Computed values

compound & space group & case & theory & remark & solute-vacancy binding energy (positive if they attract) [eV] \\
\hline
AuAl$_2$ & No. 225 & vacancy-mediated migration of potassium, substitutional on the Al site, paired with V_Al & RPBE on r²SCAN geometries & not checked against measurements; may not be converged with the cell's size & 1.34 \\